Task: estimate the r2SCAN+rVV10 result for a free-standing (110) film of 8 cation layers cut from polar orthorhombic (Pca21) HfO2 (polar axis c, with 3 × (O replaced by 2 F) on each face per 36 Å² cell) (remark: the same calculation in HSE06 missed its lab check; it may have no barrier to the lower form; only metastable; the k-mesh can miss a band edge).
Answer: ionisation energy (from the bulk band edge, mean of both faces) 9.96 eV

Q: What does r2SCAN+rVV10 give for a free-standing (101) slab of polar orthorhombic (Pca21) ZrO2 with 8 cation layers (c as polar axis, positive polar surface decorated with F⁻ and negative one with H⁺, areal density 1 per 37 Å² each) (remark: not checked against measurements; sensitive to the arrangement of H; the k-mesh can miss a band edge)?
A: The ionisation energy (polarization's positive face) is 6.80 eV, the ionisation energy (polarization's negative face) is 6.14 eV, the electron affinity (polarization's positive face) is 2.69 eV, the electron affinity (polarization's negative face) is 2.03 eV and the computed band gap (counting any surface states) is 4.1 eV.